Computed values

Formula	Space group	System	Method	Result
P-AuBr	-	isolated sheet, 3 layers	LDA (VWN)	computed band gap Eg 1.4 eV
ordered Ge0.25Si0.75	P3m1	neutral vacant germanium site (site 3 of 4), 48-atom cell	DFT-PBEsol	computed gap between the highest occupied and lowest unoccupied levels 0.000 eV
H2Al2S3O	-	isolated sheet	DFT-PBEsol	average in-plane Young's modulus of the sheet 57.76 N/m
InAl2As2Sb	Imm2	(100) slab, 8.4 Å film	DFT (LDA)	ionization energy 5.1 eV